DFT results

- CoAl (Pm-3m), free-standing 1.2 nm thick (110) film, 6 atomic layers, with 8.9 O atoms/nm² adsorbed in an ordered layer on the top face, 300 K, current along [1-10]: r2SCAN on rescaled PBEsol geometries (remark: not checked against measurements) ballistic conductance per width 4.44 G₀/nm, ballistic conductance per cross-sectional area 0.288 ×10¹⁵ S/m², ratio to the bulk's ballistic conductance per area 0.758, ratio to the bulk's conductivity (at the same constant relaxation time) 0.418, ratio to the clean film's ballistic conductance (along the same crystal direction) 0.677
- CoSi (cobalt monosilicide) (P2<sub>1</sub>3), freestanding 0.44-nm-thick (100)-oriented thin film, 8 atomic layers, both faces Co/Si-terminated and cut 1.32 Å above the next Co/Si layer, 300 K, current along the more conductive in-plane <100> axis: PBEsol on rescaled r2SCAN geometries (remark: not checked against measurements; functionals differ widely on its moments) ballistic conductance per width (Fermi level shifted by -0.2 eV) 2.53 G₀/nm, ballistic conductance per width (Fermi level shifted by -0.1 eV) 3.01 G₀/nm, ballistic conductance per width (Fermi level shifted by +0.1 eV) 4.00 G₀/nm, ballistic conductance per width (Fermi level shifted by +0.2 eV) 3.58 G₀/nm
- Ir (iridium) (Fm-3m), freestanding 1.35-nm-thick (100)-oriented thin film, 7 atomic layers, 300 K, current along [001]: RPBE on rescaled r2SCAN geometries (remark: not checked against measurements) ballistic conductance per width (Fermi level shifted by -0.2 eV) 31.2 G₀/nm, ballistic conductance per width (Fermi level shifted by -0.1 eV) 31.0 G₀/nm, ballistic conductance per width (Fermi level shifted by +0.1 eV) 30.8 G₀/nm, ballistic conductance per width (Fermi level shifted by +0.2 eV) 31.7 G₀/nm
- TaP (I41md), free-standing 1.74 nm thick (112) film, 16 atomic layers, unlike faces with the top one Ta-terminated, 300 K, current along [11-1]: DFT-r2SCAN (remark: not checked against measurements; magnetic here, unlike the bulk, perhaps spuriously; functionals differ widely on its moments) ballistic conductance per width 3.63 G₀/nm, ballistic conductance per cross-sectional area 0.162 ×10¹⁵ S/m², ratio to the bulk's ballistic conductance per area 5.26, ratio to the bulk's conductivity (at the same constant relaxation time) 2.60, share of the ballistic conductance in the majority spin channel 49 %